gas-phase dissociative ionization e⁻ + BCl(NEt2) → B(NEt2)⁺ + Cl + 2 e⁻ | CCSD(T)//ωB97X-D3(BJ) (remark: not checked against measurements) | minimum energy thermochemically required for the reaction at 0 K: 11.71 eV